Q: What does optB88-vdW give for W₂NbTa in P2/m, No. 10?
A: The electronic density of states near the Fermi level (within about 0.2 eV) is 0.676 states/eV per atom.

Task: estimate the PBE result for HfMoN2 in P-3m1 (-1.6% biaxial strain in the (11-20) plane).
Answer: electronic density of states near the Fermi level (within about 0.2 eV) 0.300 states/eV per atom, mean Fermi speed 3.605 10⁵ m/s, strain-induced change in total energy 11.58 meV/atom and average of the two in-plane principal stresses (tension taken as positive) -10.57 GPa

Task: estimate the vdW-DF-C09 result for Mo₃TaTi₂ in Cmmm, No. 65 (+2% biaxial strain in the (001) plane, other dimensions held).
Answer: electronic density of states near the Fermi level (within about 0.2 eV) 1.085 states/eV per atom

Q: What does PBE give for tetragonal RuTa?
A: The electronic density of states near the Fermi level (within about 0.2 eV) is 1.012 states/eV per atom and the mean Fermi speed is 4.783 10⁵ m/s.

Task: estimate the r²SCAN result for strontium disilicide in P3̄m1, No. 164.
Answer: electronic density of states near the Fermi level (within about 0.2 eV) 0.172 states/eV per atom and mean Fermi speed 6.462 10⁵ m/s

Q: What does PBEsol give for IrRu₃ in P3̄m1, No. 164?
A: The electronic density of states near the Fermi level (within about 0.2 eV) is 0.806 states/eV per atom.

Q: What does optB86b-vdW give for TaScS₂ in P3̄m1, No. 164 (+4.5% biaxial strain in the (11-20) plane, other dimensions held) (remark: doubtful)?
A: The electronic density of states near the Fermi level (within about 0.2 eV) is 0.309 states/eV per atom and the mean Fermi speed is 2.847 10⁵ m/s.

Q: What does PBE give for AuIn2Sb2 in P-3m1 (at 2 GPa)?
A: The electronic density of states near the Fermi level (within about 0.2 eV) is 0.541 states/eV per atom.

Q: What does PBE give for CSi₄ in Cm, No. 8?
A: The electronic density of states near the Fermi level (within about 0.2 eV) is 0.074 states/eV per atom.

Task: estimate the PBE result for BiAuO₂ in P4mm, No. 99 (remark: doubtful: the average over energy may be far from the value at the Fermi level itself, and can even change the other way).
Answer: electronic density of states near the Fermi level (within about 0.2 eV) 0.178 states/eV per atom

Q: What does MS2 give for silver in R3̄m, No. 166?
A: The electronic density of states near the Fermi level (within about 0.2 eV) is 0.282 states/eV per atom and the mean Fermi speed is 12.91 10⁵ m/s.

Q: What does WC give for Fe₂Mn in P3̄m1, No. 164?
A: The electronic density of states near the Fermi level (within about 0.2 eV) is 1.161 states/eV per atom, the spin polarization near the Fermi level is 53.47 % and the largest local spin magnetic moment μ_spin is 2.084 Bohr magnetons.

Task: estimate the PW91 result for Mn₂Cu₂AsSb in P4mm, No. 99 (remark: not the ground state).
Answer: electronic density of states near the Fermi level (within about 0.2 eV) 0.579 states/eV per atom, spin polarization near the Fermi level -42.09 % and largest local spin magnetic moment μ_spin 3.680 Bohr magnetons

Task: estimate the PBEsol result for La2Mn2N3Cl3 in P-6m2.
Answer: electronic density of states near the Fermi level (within about 0.2 eV) 0.217 states/eV per atom, spin polarization near the Fermi level 19.67 % and largest local spin magnetic moment μ_spin 4.170 Bohr magnetons

Q: What does r²SCAN give for ZrHf₃C₂N₂ in I4/mmm, No. 139?
A: The electronic density of states near the Fermi level (within about 0.2 eV) is 0.212 states/eV per atom.

Q: What does PW91 give for gallium in Cmce, No. 64?
A: The electronic density of states near the Fermi level (within about 0.2 eV) is 0.217 states/eV per atom and the mean Fermi speed is 7.858 10⁵ m/s.

Task: estimate the revPBE result for SnZnLa in Ima2, No. 46 (-1.6% uniaxial strain along [010]).
Answer: electronic density of states near the Fermi level (within about 0.2 eV) 0.619 states/eV per atom

Task: estimate the PBEsol result for TiTaC2 in R-3m (on the lattice of HfTaC2).
Answer: electronic density of states near the Fermi level (within about 0.2 eV) 0.330 states/eV per atom and mean Fermi speed 6.293 10⁵ m/s

Q: What does AM05 give for AlWN₂ in P3m1, No. 156?
A: The electronic density of states near the Fermi level (within about 0.2 eV) is 0.664 states/eV per atom and the mean Fermi speed is 2.474 10⁵ m/s.

Task: estimate the r²SCAN result for B2 AlIr (at 2 GPa) (remark: doubtful).
Answer: electronic density of states near the Fermi level (within about 0.2 eV) 0.202 states/eV per atom

Task: estimate the PBE+D4 result for Li3Cd in Fm-3m (on the lattice of Li3Au).
Answer: electronic density of states near the Fermi level (within about 0.2 eV) 0.389 states/eV per atom, mean Fermi speed 8.619 10⁵ m/s, modulus of rigidity (Hill average) 13.62 GPa, modulus of elasticity (Hill average) 37.14 GPa, C11 50.80 GPa and C12 42.60 GPa

Task: estimate the PW91 result for VTaN₂ in P4/mmm, No. 123 (at 10 GPa).
Answer: electronic density of states near the Fermi level (within about 0.2 eV) 0.706 states/eV per atom and mean Fermi speed 4.972 10⁵ m/s

Q: What does PBE give for TlAg₂Se₂ in I4/mmm, No. 139?
A: The electronic density of states near the Fermi level (within about 0.2 eV) is 0.697 states/eV per atom.

Q: What does PBEsol give for WMoN2 in Pmm2 (+0.75% uniaxial strain along [010])?
A: The electronic density of states near the Fermi level (within about 0.2 eV) is 0.514 states/eV per atom, the mean Fermi speed is 5.455 10⁵ m/s, the strain-induced change in total energy is 0.999 meV/atom and the uniaxial stress (tension positive) is 4.570 GPa.

Task: estimate the LDA result for Re3Co5 in Pmm2 (on the lattice of Re3Ru5).
Answer: electronic density of states near the Fermi level (within about 0.2 eV) 1.133 states/eV per atom, spin polarization near the Fermi level -29.41 % and largest local spin magnetic moment μ_spin 1.408 Bohr magnetons

Task: estimate the PBE result for Pt4GeSi3 in Pm (+1.2% uniaxial strain along [100]).
Answer: electronic density of states near the Fermi level (within about 0.2 eV) 0.238 states/eV per atom, strain-induced change in total energy 1.143 meV/atom and uniaxial stress (tension positive) 1.801 GPa

Q: What does PBEsol give for Hg₆HfMg in P6̄m2, No. 187?
A: The electronic density of states near the Fermi level (within about 0.2 eV) is 0.497 states/eV per atom.

Q: What does PBE give for Ru5GeSi4 in R-3m?
A: The electronic density of states near the Fermi level (within about 0.2 eV) is 0.148 states/eV per atom.

Task: estimate the PW91 result for an ultrathin sheet of SnTiSe₄ (+1.5% biaxial strain in its plane) (remark: doubtful).
Answer: electronic density of states near the Fermi level (within about 0.2 eV) 0.238 states/eV per atom

Task: estimate the PBEsol result for NbCrN₂ in R3̄m, No. 166.
Answer: electronic density of states near the Fermi level (within about 0.2 eV) 0.513 states/eV per atom, mean Fermi speed 4.908 10⁵ m/s, spin polarization near the Fermi level 1.32 % and largest local spin magnetic moment μ_spin 2.009 Bohr magnetons

Q: What does PBEsol+SOC give for indium bismuthide in P4/nmm, No. 129 (+2.4% uniaxial strain along [001])?
A: The electronic density of states near the Fermi level (within about 0.2 eV) is 0.190 states/eV per atom and the mean Fermi speed is 4.838 10⁵ m/s.

Task: estimate the PW91 result for GaAl2NAs2 in P3m1.
Answer: electronic density of states near the Fermi level (within about 0.2 eV) 0.074 states/eV per atom